(101) face of α-cristobalite (SiO$_{2}$) bearing 4.9 single silanols (≡Si–OH) per square nanometre, reaction Al-O-H* + GaMe3 → Al-O-GaMe2* + CH4 (next cycle's ligand exchange; following O-H* + AlMe3 → O-AlMe2* + CH4 and then O-AlMe2* + H2O → O-AlMe(OH)* + CH4 and then O-AlMe(OH)* + H2O → O-Al(OH)2* + CH4; the grafted Al is bonded to one O and one OH of the surface), 1.63 nm² cell; r2SCAN+rVV10 (remark: the reference surface relaxed to a lower form; the starting fragment isn't quite the equation's); TS bond length of the new H-C bond: 1.41 Å; TS bond length of the new Ga-O bond: 2.02 Å; TS bond length of the scissile O-H bond: 1.23 Å; TS bond length of the scissile Ga-C bond: 2.18 Å; lower bound on the imaginary barrier frequency ω‡: 908 1/cm